First-principles data

Crystal & Functional & E$_{f}$ (relative to the atom in c-Si) [eV] & hop reaction energy (E$_{FS}$ − E$_{IS}$) [eV] \\
\hline
P hopping along Si²⁺-O-Si⁴⁺ at a thick Si(001)/SiO2 interface, model D (across 20: Si-O-Si 148°) at +4.0% strain & PET-MAD (a learned potential) & 2.99 & 0.507 \\
silicon migration pathway O–Si(IV)–O at the interface between (001) silicon and SiO$_{2}$ (model A, around site 30, 161° and 154° Si–O–Si angles) & PET-MAD (a learned potential) & 4.35 & -0.193 \\
Ge hopping along O-Si⁴⁺-O at a Si(111)/SiO2 interface, model A (around 4: Si-O-Si 124° and 127°) at -5.0% strain & PET-MAD (a learned potential) & 5.37 & 0.0232 \\